Computed values

1. MgGa2SnN4 (Pmn21), carriers: electrons: full matrix elements in PBEsol, on HSE06's bands electron mobility calculated with full electron–phonon matrix elements 1300 cm2/V·s